Crystal; Space group; Case; Functional; Remark; Result
LaAl₂Si₂; P3̄m1; neutral native Al interstitial (Alᵢ), 45 atoms per supercell; DFT-r2SCAN; -; largest shift of a host atom 0.148 Å
AgCuIn₂Bi₂ (1 1 0); F222; 4.8 Å thin film; BEEF-vdW; doubtful; work function 4.18 eV
PtBi2; Pnnm; (110) surface, 8.6 Å film; DFT-PBEsol; doubtful; density of states within about 0.2 eV of the Fermi level 0.512 states/eV per atom
PbTiO3; P21/m; Bi substituting for Pb, 1 in 6; DFT-HSE06; -; "calculated widest gap near the Fermi level 2.319 eV; calculated gap between filled and empty levels 1.302 eV; net spin moment of the cell 1 μB; largest spin moment on one atom 0.177 μB"
Sr5Pb3F; Fmmm; Sb substituting for Pb (9-fold site), 1 in 12; vdW-DF3-opt2; doubtful: it includes the strain energy of another functional's geometry; substitution energy -1.28 eV
ZrTiN (1 0 0); Pmn2₁; 6.3 Å thin film; DFT (LDA); -; density of states within about 0.2 eV of the Fermi level 0.969 states/eV per atom
CuHgInTe3; Cm; (010) surface, 8.9 Å film; DFT-PBEsol; -; surface energy 0.29 J/m2
HfPtPd₂Te₈; P3m1; neutral native Pd interstitial (Pdᵢ), vs. pure elements, 36 atoms/cell; DFT-PBEsol; -; defect formation energy -0.40 eV
NiAs-type aluminum phosphide; -; neutral P-on-Al antisite (P_Al), supercell of 72 atoms, under phosphorus-rich conditions; MACE-MPA-0 (machine-learned potential); -; defect formation energy 1.03 eV
V₃GaC₂; P6₃/mmc; Ge on the Ga site (Ge_Ga), 1 in every 8 substituted; DFT-r2SCAN; -; density of states within about 0.4 eV of the Fermi level 0.536 states/eV per atom
Sb₂AsSe₂; C2/m; two-dimensional crystal, number of layers: 2; rVV10; -; electron affinity 4.07 eV
W₂RuPt (1 0 0); I4/mmm; 3.9 Å thin film; DFT (LDA); -; work function 4.54 eV